Within HSE06, CaTi2O4 (I41/a) is found to have a computed smallest direct band-gap energy Eg,dir of 2.34 eV.

Within r2SCAN+rVV10, Sr2GeAsP (No. 11) is found to have a magnitude of e²qQ/h at the As site of 161 MHz, a max. NQR freq. (As) of 83.1 MHz, a principal component of the electric field gradient at the phosphorus site of 9.78 ×10²¹ V/m² and an EFG asymmetry (P) of 0.25.

SrEuAl3O7 (No. 35) was studied in r2SCAN, where its mean Bader atomic volume of strontium equals 16.9 Å^3, its mean Bader atomic volume of europium equals 15.7 Å^3, its mean Bader atomic volume of aluminum equals 3.5 Å^3 and its mean Bader atomic volume of oxygen equals 16.4 Å^3.

Within HSE06, Ba3AlN3 (No. 14) is found to have a computed energy band gap of 2.14 eV.

Cs2PtH6 (No. 225) was studied in r2SCAN, where its r2SCAN band gap without spin-orbit coupling equals 4.25 eV.

Within r2SCAN with spin–orbit coupling, Y6OsI10 (No. 2) is found to have a r2SCAN+SOC band gap of 0.26 eV.

Nb2ZnIn (P4/mmm) was studied in r2SCAN, where its unscreened Drude plasma energy equals 5.18 eV, its smallest eigenvalue of the unscreened plasma frequency tensor equals 3.85 eV, its lowest plasmon energy equals 15.92 eV, its solar absorptance of an opaque sample equals 42 %, its T_vis of a 10 nm film equals 25 % and its width of the hyperbolic region equals 0.00 eV.

La3ScAg4 (No. 123) was studied in r2SCAN (remark: metallic, and in good metals electrons carry most of the heat), where its B/G ratio equals 3.22, its speed of longitudinal sound waves equals 3.41 km/s, its S-wave velocity VS equals 1.60 km/s, its average speed of sound equals 1.80 km/s, its Debye temperature equals 182 K and its minimum lattice thermal conductivity κ_min equals 0.42 W/m·K.